First-principles data

* clean (001) surface of monoclinic WO3, ordered monolayer of the carboxylic acid C12H22O2 (R-COOH → RCOO* + H*, R = undec-10-enyl, H* on a surface anion): BEEF-vdW on rev-vdW-DF2 geometries (remark: this kind of calculation missed its lab check; at one density or more, protons moved, so the layer isn't quite the equation's product) surface density that minimises the energy per molecule, of the two values 1.84 and 3.69 3.69 molecules/nm²
* SiH4(ads) → SiH3(ads) + H(ads) on Si-terminated TaSi2(10-12), CH3-precovered at 7.9 nm⁻², in-plane cell area 1.53 nm²: RPBE//rev-vdW-DF2 (remark: the surface itself rearranges; the layer rearranges into a higher form than its reference, and a lower one may exist; it may split as it lands; the layer has a lower arrangement that the search missed; the reactant is unbound in this method, so this means little) activation energy (Ea) relative to the adsorbed reactant state 0.23 eV
* wurtzite GaN [P63mc], P on N's site next to P on N's site, charge +1, spin 1/2, about Cs symmetry, nucleus: N with 4 Ga at 1.92 to 1.96 Å, 3.3 Å from the atom with the most spin, mean of 2 alike: HSE06 (remark: this charge is never the stable one) isotropic part of the nitrogen-14 hyperfine tensor 8.12 MHz, ¹⁴N anisotropic hyperfine constant b (A∥ = a + 2b) 3.07 MHz, ¹⁴N nuclear quadrupole coupling constant 0.25 MHz, ηQ 0.53, ∫(ρ↑ − ρ↓) dV over the atom's Voronoi cell 0.059 electrons, local s-channel spin population (PAW-sphere projection) 0.004 electrons
* solid Fe(C8H18N3)2(tmeda) (C8H18N3 has SMILES CC(C)(C)N=N[N-]C(C)(C)C), molecular crystal, space group C2/c, 2 formula units per primitive cell: r2SCAN-D4//rev-vdW-DF2 (remark: the same calculation in rev-vdW-DF2 missed its lab check on differences between like compounds) sublimation energy excluding zero-point and thermal contributions 122.5 kJ mol⁻¹, ΔH_subl at 298 K (est., static energy less 2RT) 117.5 kJ mol⁻¹, D4 contribution to ΔE_sub (static) 88.9 kJ mol⁻¹
* the reaction Mo(CH2CHCH2)Cp(CO)2* → Mo(CH2CCH2)Cp(CO)2* + H* on Mo(321) precovered with 1.8 CH2CHCH2 per nm², 1.67 nm² cell: harmonic transition-state theory on rev-vdW-DF2 (remark: this method missed its lab check on clean surfaces' barriers; the layer rearranges into a higher form than its reference, and a lower one may exist; an adsorbate's ring lies on the surface, and has nearly left its metal; the search may have missed a lower arrangement of the layer; may be too fast, as any rise to the separated fragments isn't counted) log10 of the rate constant of the forward reaction in s⁻¹ at 200 °C 4.1, log10 of the rate constant of the forward reaction in s⁻¹ at 300 °C 5.8, log10 of the rate constant of the forward reaction in s⁻¹ at 400 °C 7.0
* the reaction CH3C(C)OH* → CH2C(C)OH* + H* on Ir(100): rev-vdW-DF2 C-H separation at the saddle point for the dissociating bond 1.43 Å, rigid-slab imaginary frequency at the first-order saddle point, given as a positive number 811 cm^-1, Q_ads^TS (Bader, net) -0.27 e, E_ZPE(TS) − E_ZPE(IS) -0.15 eV
* Cu [Fm-3m], free-standing 1.14 nm thick (110) film, 9 atomic layers, with 5.5 O atoms/nm² adsorbed in an ordered layer on the top face, 300 K, current along [001]: PBEsol on rescaled r2SCAN geometries (remark: not checked against measurements) conductance per unit width in the ballistic limit (Fermi energy shifted by -0.2 eV) 9.07 G₀/nm, conductance per unit width in the ballistic limit (Fermi energy shifted by -0.1 eV) 9.40 G₀/nm, conductance per unit width in the ballistic limit (Fermi energy shifted by +0.1 eV) 10.3 G₀/nm, conductance per unit width in the ballistic limit (Fermi energy shifted by +0.2 eV) 10.8 G₀/nm
* ordered Hf0.5Zr0.5O2 [Pc, no. 7], complex of a Si-on-Hf substitution and a Mg-on-Hf substitution, polar orthorhombic phase, Hf and Zr in alternate (001) planes, charge -2, C1 symmetry, local vibrational mode: the highest of 3, mainly a stretch of O-Si: RPBE at r2SCAN's lattice (remark: its lab check passed, but had no case like this) harm. freq. 989 cm^-1
* reaction Rh(CH2CHCHCH2)(Cp)* → Rh(Cp)* + CH2CHCHCH2* on Rh(111) precovered with 5.7 NH per nm², in-plane cell area 1.57 nm²: harmonic transition-state theory on rev-vdW-DF2 (remark: this method missed its lab check on clean surfaces' barriers; the barrier may be too high, as the path starts above the reactants' lowest state; the saddle has no imaginary mode on a rigid slab; DFT didn't follow the whole path; may be too fast, as any rise to the separated fragments isn't counted) common logarithm of the reaction probability per surface collision from the gas phase at 300 °C, layer blocking not included -4.3
* Ge(111):H with one H per top Ge, etch step (*Ge)GeH2F + H(g) → *Ge• + GeH3F(g) (H• breaking the last Ge-Ge back bond), surface area of 1.25 nm² per cell: r2SCAN+rVV10 interatomic Ge-H distance in the activated complex (bond made by the reaction) 1.98 Å, Ge···Ge separation in the transition state, a bond that is broken 2.47 Å, ω_imag at the TS, lower bound on its absolute value 405 cm^-1
* a-InGaZnO (In:Ga:Zn = 3:1:1), O atom (bonded to 2 In, 1 Ga and 1 Zn; 3.17 Å from the defect) at interstitial H (charge -1; as H on metal; nearest metals Zn at 1.6 Å, In at 2.0 Å, In at 2.7 Å, Ga at 3.1 Å and In at 3.4 Å): LAK on r2SCAN geometries (remark: such values missed their lab check; a learned potential made the glass; usually not the lowest form at this charge) ¹⁷O NMR quadrupolar coupling parameter C_Q 3.21 MHz
* NbSi2 [P6222, no. 180], complex of a vacancy on the Nb sublattice and a H interstitial defect: r2SCAN (remark: not checked against measurements) relative formation energy of H (most stable site = 0) under extreme Nb-rich conditions, at which a native defect forms at no energy cost 4.21 eV, relative formation energy of H (most stable site = 0) under extreme Si-rich conditions, at which a native defect forms at no energy cost 0.00 eV, formation energy above that of the most favorable H site, for chemical potentials at the middle of their allowed range 1.94 eV
* pristine AlN(10-10), O atom (in C4H10AlO; bonded to C and Al, and to Al of the surface) of reacted AlMe2(OiPr) (split into C4H10AlO (on Al and N) and CH3 (on Al)), adsorbate coverage of 0.59 per nm²: r2SCAN on r2SCAN+rVV10 geometries (remark: other products may be lower) net Bader charge of the oxygen atom in the ground state -1.45 e, O Bader charge (core-hole state, incl. hole charge) -0.85 e, increase in the adsorbate's Bader electron population with the core hole (an overestimate of the charge transfer) 0.17
* bare θ-TaN(0001), ending in Ta, C atom (in C4H12NSi; bonded to 3 H and N; one of 2 alike) of reacted SiMe3(NMe2) (split into C4H12NSi (on Ta), CH2 (on Ta) and H (on Ta)), adsorbate coverage of 1.12 per nm²: r2SCAN+rVV10 (remark: the surface is metastable, as it has a lower form; other products may be lower) min. C-H bond distance 1.09 Å, maximum C–H bond length 1.10 Å, length of the C–N bond 1.48 Å, height z (z = 0 at the top heavy atom of the adsorbate-free surface) 3.3 Å
* a-SiCN:H with 21 at.% H (modeled as Si46N32C26H28), reaction Si-C + H2 → Si-H + H-C of one molecule with one Si-C bond, TS structure, single representative site, starting from Si-C length 1.9 Å, attacked Si coordination 3 N + 1 C, leaving C coordination 1 H + 3 Si, angles at C of 87, 123 and 136 deg to the bond: r2SCAN+rVV10 (remark: the glass is a bond-switching model; other bonds change too) magnitude of the imaginary frequency with all other glass atoms fixed 882 cm^-1, Si–C distance (attacked atom to leaving atom) 2.25 Å, interatomic distance from the attacked Si center to the attacking H of the reacting molecule 1.66 Å, distance between the attacking H of the molecule and the transferred H 1.15 Å, C···H distance (leaving atom to transferred atom) 1.25 Å
* InGaZnO4 [P2/m], Zn on Ga's site next to a vacancy of O, Ga and Zn ordered in rows, charge 0, spin 1/2, on the O site with 2 Ga and 2 Zn at a mean 1.99 Å, about Cs symmetry, nucleus: In with 6 O at 2.15 to 2.23 Å, 3.56 Å from the atom with the most spin, mean of 2 alike: DD-PBE0 on HSE06 geometries (remark: this charge is never the stable one; the isotropic part lacks core polarization) indium-115 isotropic HFC constant 62.3 MHz, anisotropic ¹¹⁵In hyperfine interaction constant b (A∥ = a + 2b) 1.21 MHz
* an O vacancy near the interface of SiO2 on the polar faces of 4H-SiC (model 3), 0.6 Å into the amorphous SiO2 from interface 2, the C face, (000-1), of 4H-SiC against SiO2, total charge 0, reaction: Si-C + HF → Si-F + H-C: HISS (remark: one path at one site in one model; an end point may not be fully relaxed; may include a change elsewhere in the stack; not checked against measurements) energy of the initial state with respect to the neutral site plus free HF -0.01 eV, transition-state energy relative to the isolated neutral site and gas-phase HF 2.70 eV, EFS − E(site⁰) − E(HF, gas) -0.88 eV
* aqueous complexation reaction [Fe(C3H4N2)2(H2O)4]3+ + C3H4N2 = [Fe(C3H4N2)3(H2O)3]3+ + H2O, ligand, in any protonation state: imidazole: ωB97M-V/C-PCM//B3LYP-D4 with no outer waters (remark: the same calculation in ωB97M-V/SMD missed its lab check) decadic logarithm of the complexation constant at 25 °C 7.6
* a-Si3N4 surface at coverages of 4.3 nm⁻² for NH2 and 4.3 nm⁻² for NH, etch step (*N)3Si(OH) + H2O(g) → (*N)2Si(OH)2 + *NH (H2O breaking the Si-N back bond, with a neighbouring group of the surface as the proton's relay), reacting Si: initial d(Si-O) = 1.65 Å, d(Si-N) = 1.73, 1.78, 1.79 Å, 1.73 Å bond broken, 1.16 nm² supercell: transition-state theory on rev-vdW-DF2//r2SCAN+rVV10 (remark: r2SCAN+rVV10 missed its lab check on barriers; a lower path may exist; its edge-sharing tetrahedra may be unusually reactive; one patch of a glass that a learned potential made; one site of one small amorphous model; the surface is metastable, as it has a lower form) log10 of the reaction rate per free site in s⁻¹ from the gas phase at 1 Torr and 250 °C -10.9, log10 of the reaction rate per free site in s⁻¹ from the gas phase at 1 Torr and 600 °C -6.3, log10(k/s⁻¹) for barrier crossing from the adsorbed state at 25 °C -20.3, log10(k/s⁻¹) for barrier crossing from the adsorbed state at 250 °C -6.5, log10(k/s⁻¹) for barrier crossing from the adsorbed state at 600 °C 0.8
* reaction Ni(dmap)2* → Ni(dmap)* + dmap* on Al/Ni-terminated NiAl(110) precovered with 4.9 C2H5 per nm², 1.64 nm² cell, dmap: 1-dimethylamino-2-propoxide: harmonic transition-state theory on rev-vdW-DF2 (remark: this method missed its lab check on clean surfaces' barriers; the layer rearranges into a higher form than its reference, and a lower one may exist; the saddle is mainly another motion than the bond's breaking; may be too fast, as any rise to the separated fragments isn't counted; DFT didn't follow the whole path) log10 of the rate constant of the forward reaction in s⁻¹ at 200 °C 1.4, log10 of the rate constant of the forward reaction in s⁻¹ at 300 °C 3.3, log10 of the rate constant of the forward reaction in s⁻¹ at 400 °C 4.7
* bimolecular gas-phase exchange WH2Cl3 + SiH4 → WH3Cl2 + SiH3Cl: ωB97X-D3(BJ) r(Si-H) for the reacting bond of reactant 2 1.48 Å, Si-H Mayer BO (reacting bond, reactant 2) 0.96, charge on the silicon centre in the second reactant by Hirshfeld partitioning 0.29 e
* hydroxylated α-Al2O3(0001), with 15.3 bridging OH per nm², Si atom (in a molecule with no bond to the surface; bonded to 4 O) of intact adsorbed Si(OEt)4, coverage 0.73 per nm²: PBEsol ΔSCF on r2SCAN+rVV10 geometries (remark: not checked against measurements) core-level Si 2p3/2 binding-energy shift (relative to Si bonded to 4 O in gaseous Si(OEt)4) -0.49 eV
* V_O near the a-Al2O3/1L-MoS2 interface, 6.3 Å deep in the a-Al2O3 layer measured from interface 2, bonded to 3 Al: HSE06+D3(BJ) (remark: one site in one model; shallow levels aren't counted; includes a wider rearrangement of the stack; a lower structure may be missing) charge state stable throughout the bandgap of single-layer MoS2 2 e
* zeta-Nb2O5, Ar interstitial defect, using elemental reference phases for the atomic chemical potentials: HSE06 (remark: a lower state may be missing; the guest may have taken a host atom's site; not checked against measurements) defect formation energy at the valence band maximum (q = +3) -0.75 eV
* bare Si0.5Ge0.5(100) slab with surface dimers buckled in a p(2 × 2) pattern, O atom (bonded to 2 H, and to Si of the surface) of intact adsorbed H2O, adsorbate coverage of 0.82 per nm²: HSE06 ΔSCF on r2SCAN+rVV10 geometries (remark: not checked against measurements; one random arrangement of the alloy) O 1s CLS relative to O coordinated to 2 H in an isolated H2O molecule -0.05 eV
* W on Zn's site with added H near the interface of amorphous HfO2 on amorphous InGaZn4O7, 0.3 Å into the amorphous HfO2 from interface 1: HSE06 (remark: one site in one model; its depth differs with its charge; this method missed its lab check) isotropic 183W hyperfine parameter at the most spin-polarized atom in charge state +1 -96.7 MHz
* zinc-blende BN, complex of a C-on-N substitution and a Be-on-B substitution, charge -1, spin 1/2, about C3v symmetry, nucleus: B with 1 C at 1.55 Å and 3 N at 1.57 to 1.59 Å, 1.55 Å from the atom with the most spin, mean of 3 alike: r2SCAN on HSE06 geometries ¹¹B quadrupolar coupling constant CQ -1.59 MHz, ∫(ρ↑ − ρ↓) dV over the atom's Voronoi cell 0.002 electrons
* hydroxylated α-cristobalite SiO2(101) (single silanols, 4.9 OH/nm²), band of the antisymmetric C-H stretch of CH3 bonded to Si (4 modes per cell) at the reacting site after the step O-H* + SiMe3(OEt) → O-SiMe2(OEt)* + CH4, in-plane cell area of 1.6 nm²: r2SCAN+rVV10 (remark: such values missed their lab check in r2SCAN+rVV10; the product may have lower forms) intensity-weighted band center in the harmonic approximation 3101 cm^-1, 0→1 transition wavenumber (Morse oscillator estimate) 2975 cm^-1, harmonic wavenumber after deuteration (H → D) 2294 cm^-1
* a-InGaZnO (In:Ga:Zn = 3:1:2), In atom (with a share of the trapped electrons; neighbours O at 2.13, 2.17, 2.23 and 2.39 Å; nearest metal Zn at 3.05 Å; 1.87 Å from the defect) at an O vacancy (charge 0; the missing O was bonded to 3 In; nearest metals In at 1.9 Å, In at 1.9 Å, In at 2.3 Å, Zn at 3.5 Å and Zn at 3.5 Å): r2SCAN (remark: such values missed their lab check, which had only other elements; a learned potential made the glass) ¹¹⁵In nuclear quadrupole coupling constant (C_Q) -143 MHz, asymmetry parameter η of the electric field gradient tensor 0.23
* Si(100)(2×1) with 0.5 ML OH and 0.5 ML H paired on each dimer, with OH confined to one side of the row, C atom (in a molecule with no bond to the surface; bonded to 2 O and C) of intact adsorbed CF3COOH, adsorbate coverage of 0.85 per nm²: r2SCAN ΔSCF on r2SCAN+rVV10 geometries (remark: not checked against measurements; the surface is metastable, as it has a lower form; at best metastable, as a reacted form is lower; less sure, as electrons probably drifted into a level that the hole pulls down; a charge-transfer final state, so the main line may lie higher) C 1s XPS chemical shift referenced to the C atom bonded to C and 2 O in the free CF3COOH molecule -3.32 eV, final-state contribution to the C 1s core-level shift relative to C bonded to 2 O and C in gas-phase CF3COOH -3.10 eV
* β-Ga2O3 [C2/m], F on O's site next to Li on Ga's site, charge +1, spin 1, on the Ga site with 4 O at a mean 1.84 Å and the O site with 3 Ga at a mean 1.91 Å, about Cs symmetry, nucleus: Ga with 6 O at 1.93 to 2.07 Å, 2.01 Å from the atom with the most spin, mean of 2 alike: HSE06 (remark: the isotropic part lacks core polarization) principal value of A(⁶⁹Ga) closest to zero -28.2 MHz, ⁶⁹Ga A-tensor eigenvalue of intermediate magnitude -28.4 MHz, principal value of A(⁶⁹Ga) with the greatest magnitude -29.1 MHz
* amorphous In-Ga-Zn oxide (In:Ga:Zn = 2:1:2), O atom (bonded to 2 In and 1 Ga; 3.24 Å from the defect) at interstitial H (charge -1; as H on metal; nearest metals In at 1.8 Å, In at 2.0 Å, Zn at 2.4 Å, Zn at 2.7 Å and In at 3.2 Å): r2SCAN (remark: not checked against measurements; a learned potential made the glass; usually not the lowest form at this charge; without the cell's charged background, about 0.2 eV higher per unit of positive charge; with the core hole its sign may differ) O 1s binding energy shift without final-state effects, relative to the O average in the defect-free film 0.04 eV, O 1s binding energy shift without final-state effects, relative to the same atom in the absence of the defect -0.20 eV